DFT results

r2SCAN run on AuAl (#11), +1.5% uniaxial strain along [001], other dimensions held finished: average DOS within approximately ±0.2 eV of the Fermi level = 0.225 states/eV per atom
LDA run on Tm3PbGe (Pm-3m) finished: average DOS within approximately ±0.2 eV of the Fermi level = 4.750 states/eV per atom, spin polarization near the Fermi level = -93.49 %, max. atomic spin moment ms = 1.460 μB
PBEsol run on gamma-MoC (P-6m2), +2% uniaxial strain along [1-100] finished: average DOS within approximately ±0.2 eV of the Fermi level = 0.216 states/eV per atom, Fermi-surface average of vF = 5.640 10⁵ m/s, energy difference ΔE with respect to the unstrained lattice = 7.357 meV/atom, uniaxial tensile stress (negative in compression) = 11.28 GPa
PBEsol run on Fe7InN2 (#225), +0.75% biaxial strain in the (001) plane finished: average DOS within approximately ±0.2 eV of the Fermi level = 1.282 states/eV per atom, spin polarization near the Fermi level = -32.32 %, max. atomic spin moment ms = 3.010 μB, energy difference ΔE with respect to the unstrained lattice = 1.006 meV/atom, direction-averaged in-plane stress σip (positive for tension) = 1.891 GPa
r2SCAN+rVV10 run on PbCrF6 (R-3m) finished: average DOS within approximately ±0.2 eV of the Fermi level = 0.649 states/eV per atom, spin polarization near the Fermi level = 100 %, max. atomic spin moment ms = 2.038 μB
PBEsol run on NiCuAl2 (#44) finished: average DOS within approximately ±0.2 eV of the Fermi level = 0.383 states/eV per atom, Fermi-surface average of vF = 6.685 10⁵ m/s
HSE12s run on CoNi5Si3 (#119) finished: average DOS within approximately ±0.2 eV of the Fermi level = 0.197 states/eV per atom
LDA run on L12 LaSn3 finished: average DOS within approximately ±0.2 eV of the Fermi level = 0.660 states/eV per atom, Fermi-surface average of vF = 6.203 10⁵ m/s
r2SCAN+D4 run on In2S2Te (R3m), -2.25% uniaxial strain along [0001] finished: average DOS within approximately ±0.2 eV of the Fermi level = 0.222 states/eV per atom
SG4 run on Ir3Al (I4/mcm), +1% biaxial strain in the (001) plane finished: average DOS within approximately ±0.2 eV of the Fermi level = 0.803 states/eV per atom, energy difference ΔE with respect to the unstrained lattice = 3.721 meV/atom, direction-averaged in-plane stress σip (positive for tension) = 4.072 GPa
vdW-DF2 run on Ag3Cl5 (#12), +2% uniaxial strain along [010] finished: average DOS within approximately ±0.2 eV of the Fermi level = 0.377 states/eV per atom, energy difference ΔE with respect to the unstrained lattice = 0.197 meV/atom, uniaxial tensile stress (negative in compression) = 0.433 GPa
HSEsol run on Sc2SbTe (Pmmn), on the lattice of Sc2SbSe finished: average DOS within approximately ±0.2 eV of the Fermi level = 0.347 states/eV per atom